RPBE run on rhombohedral Al2O3 (space group R-3c, #167), corundum prototype, stretched to equal strain along both in-plane axes of (11-20), perpendicular strain optimized (remark: not checked against measurements; in r2SCAN an instability sets in before the peak) finished: first-peak true stress of the perfect crystal in biaxial tension = 26.8 GPa, biaxial engineering strain at peak stress = 12 %
r²SCAN run on amorphous multicomponent oxide with In, Ga and Zn cations in a mole ratio of 1:4:1, Ga atom (bonded to 4 O; 3.35 Å from the defect) at an O vacancy (charge +2; the missing O was bonded to 1 In and 2 Ga; nearest metals Ga at 2.6 Å, In at 2.7 Å, Ga at 3.1 Å, Ga at 3.3 Å and Zn at 3.4 Å) (remark: such values missed their lab check; a learned potential made the glass; includes a lasting rearrangement of the glass) finished: ⁷¹Ga quadrupolar coupling constant C_Q = -10.3 MHz, ηQ = 0.40
ωB97X-D3(BJ) run on gaseous OsOF4⁻, doublet, anion of: tetrafluorooxoosmium finished: largest F–Os–O bond angle = 116 deg
PBE0-D3(BJ)//ωB97X-D3(BJ) run on gas-phase dissociation IrH(chd) → IrH + chd, chd: 1,3-cyclohexadiene (remark: not checked against measurements) finished: dissociation energy at 0 K = 3.10 eV
GGA-PBEsol run on hexagonal VSi2 (space group P6222, #180), random distribution of silicon vacancies, 12.2 defects per 100 lattice sites, i.e. 18% of the Si sublattice (remark: the lattice partly rebuilt itself on relaxing; a cell changed shape, which a film might not allow) finished: N(EF) = 0.61 states/(eV atom)
r2SCAN-D4//ωB97X-D3(BJ) run on gas-phase ion-pair formation e⁻ + toluene → Ph⁺ + CH3⁻ + e⁻ (remark: not checked against measurements) finished: thermochemical threshold Eth(0 K) = 12.38 eV
DD-RSH-CAM run on monoclinic ordered In0.125Al0.875N (space group Cm, #8), Co_Al center, alloy with ordered site occupancy, 4b crystallographic site with 4 adjacent nitrogen atoms, 1.89 Å away on average (remark: this method missed its lab check on levels) finished: photoluminescence linewidth at 300 K for recombination of a conduction-band electron with the defect in charge state 0 = 0.62 eV
G0W0@r2SCAN + r2SCAN relaxation energies run on ferroelectric LiTaO3, La_Ta center (remark: less sure for a partly filled d or f shell; an unsure finite-size correction; the host's gap is unsure; not converged with the cell's size; not checked against measurements) finished: trap level Et − Ev (+4/+2) = 1.15 eV
scalar-relativistic CCSD(T) run on isolated neutral O–Na atom pair, zero of energy at infinitely separated atoms, lowest electronic state obtained (remark: not checked against measurements) finished: energy relative to the separated atoms at R = 0.7 Å = 76.31 eV, energy relative to the separated atoms at R = 0.8 Å = 47.18 eV, energy relative to the separated atoms at R = 0.9 Å = 31.00 eV, energy relative to the separated atoms at R = 1 Å = 21.33 eV, energy relative to the separated atoms at R = 1.2 Å = 8.580 eV, energy relative to the separated atoms at R = 1.3 Å = 4.282 eV
RPBE//r2SCAN+rVV10 run on Si(111), with one H on each top Si atom, etch step (*Si)GeH2Cl → *SiH + GeHCl(g) (GeHCl leaving), 1.15 nm² cell (remark: r2SCAN+rVV10 missed its lab check on desorption) finished: rxn energy (to sep. products) = 0.90 eV
GGA-PBEsol run on Ru_5 cluster on 1L-WS2, putative global minimum, unreacted with the surface (remark: the same calculation in r2SCAN+rVV10 missed its lab check; rests on an intact structure that is metastable against reacting with the surface) finished: splitting energy into 3-atom + 2-atom adsorbed clusters = 2.72 eV
r²SCAN run on a-InGaZnO4, O atom (bonded to 2 In, 1 Ga and 1 Zn; 3.99 Å from the defect) at interstitial H (charge +1; as a hydroxyl; nearest metals In at 2.5 Å, In at 2.7 Å, In at 2.7 Å, Ga at 2.7 Å and Ga at 2.8 Å) (remark: such values missed their lab check; a learned potential made the glass) finished: ¹⁷O C_Q = -2.59 MHz, ηQ = 0.88
r2SCAN on r2SCAN+rVV10 geometries run on Mg_Al–O_N complex at the 180° domain wall lying in the (10-10) plane of wurtzite AlN, zigzag inversion domain boundary (IDB*), charge state q = 0, defect at fractional coordinates (0.333, 0.667, 0) and (-0.333, 0.333, 0) of the non-polar parent cell, one defect per 93 Å² of wall, planar wall motion (remark: not checked against measurements) finished: highest overall energy barrier for domain-wall motion past the defect in the easier direction = 3.314 eV, overall energy barrier for the domain wall to pass the defect, harder direction = 3.348 eV, domain-wall motion barrier without the defect, for the same wall area = 3.110 eV
PBEsol (partly with r2SCAN force constants) + T-matrix and Boltzmann transport run on wurtzite AlN (space group P63mc), Pt on Al's site, neutral, 3 unpaired electrons, 1e20 defects/cm³ (remark: the same calculation in r2SCAN missed its lab check; leaves out scattering by the defect's spin or reorientation) finished: phonon thermal conductivity normal to the c-axis at 300 K = 109 W/m·K, κph(300 K) along c = 119 W/m·K
r2SCAN+rVV10//rev-vdW-DF2 run on MoCl3(ads) on the mixed Mo–Si termination of tetragonal MoSi2(110) (remark: the same calculation in rev-vdW-DF2 missed its lab check) finished: adsorption energy E_ads (negative = bound) = -4.80 eV, formation energy relative to Mo(s), HCl(g) and H2(g) = -4.11 eV
HSE06-D3(BJ)//r2SCAN+rVV10 run on Si(001)-(2×1)-Cl surface, reaction SiH4(g) + Cl* → SiH3* + HCl(g) (exchange with a surface group; the two bonds swap partners) at a surface Ge atom next to Si, 2.36 nm² surface cell (remark: not checked against measurements; a higher saddle may lie on the way; other bonds change too; the saddle covers only a later part of the step) finished: transition-state energy relative to the adsorbed state = 1.57 eV, saddle-point energy relative to the separated reactants = 1.40 eV, ΔE‡_rev (adsorbed products) = 1.19 eV